Formula, Space group, Case, Method, Remark, E_f [eV]
ordered Si0.5Ge0.5, No. 44, "V(Si)[0], Ge-rich environment, 32 atoms per supercell", LDA, doubtful: it includes the strain energy of another functional's geometry, 3.17
Cd1 Mg2 S6 Zn3, No. 156, "V(S)[0] (site 2 of 6), 36-site supercell, all Δμ = 0 relative to the elemental phases", PBE, -, 3.74
CsRbH2, R-3m, "neutral Rb vacancy, 28-atom cell, from the pure elements", MACE-MPA-0 (machine-learned potential), -, 1.13
ordered GeS0.5Se0.5, -, "V(Se)[0] in a sheet, 32-site supercell, all Δμ = 0 relative to the elemental phases", revPBE, doubtful: it includes the strain energy of another functional's geometry, 1.55
CsCl-type IrGa, -, "Ga(Ir)[0], Ir-rich environment, 32 atoms per supercell", PBE, doubtful: it includes the strain energy of another functional's geometry, 2.84
ordered TiTa0.5Nb0.5Ru2, No. 123, "Ti(Nb)[0], 32-site supercell, all Δμ = 0 relative to the elemental phases", r²SCAN, doubtful: it includes the strain energy of another functional's geometry, -1.44
Si5 Sn1, No. 119, "Si(Sn)[0], Si-rich environment, 30 atoms per supercell", SevenNet-0 (machine-learned potential), -, 0.06
S-phase MgCuAl2, -, "V(Al)[0], 32-site supercell, all Δμ = 0 relative to the elemental phases", PBEsol, -, 1.73
C1 N5 Ti6, No. 10, "V(Ti)[0] (site 3 of 4), 24-site supercell, all Δμ = 0 relative to the elemental phases", MACE-MPA-0 (machine-learned potential), -, 4.66
Ba2 Fe1 Nb1 O6, No. 38, "V(O)[0] (next to 1 Nb), 30-site supercell, all Δμ = 0 relative to the elemental phases", PBE, not the ground state, 3.56
ordered Ta0.5Nb0.5N, No. 8, "V(Ta)[0] (3-fold site), 24-site supercell, all Δμ = 0 relative to the elemental phases", MACE-MPA-0 (machine-learned potential), -, 1.95
Co1 Ni1 Si4, No. 166, "V(Ni)[0], 24-site supercell, all Δμ = 0 relative to the elemental phases", PET-OMat-S (machine-learned potential), -, 2.73
ordered Na0.5Li0.5Ba3N, No. 187, "V(N)[0], 30-site supercell, all Δμ = 0 relative to the elemental phases", SevenNet-l3i5 (machine-learned potential), -, 1.57
FeSi-type RuSi, No. 198, "V(Ru)[0], Si-rich environment, 32 atoms per supercell", PBEsol, -, 0.23
C3 Nb1 Ta1 Ti1, No. 6, "O(i)[0], 24-site supercell, all Δμ = 0 relative to the elemental phases", SevenNet-l3i5 (machine-learned potential), -, 2.34
CuAl2-type AgIn2, -, "In(Ag)[0], Ag-rich environment, 24 atoms per supercell", PET-OMat-S (machine-learned potential), -, 0.37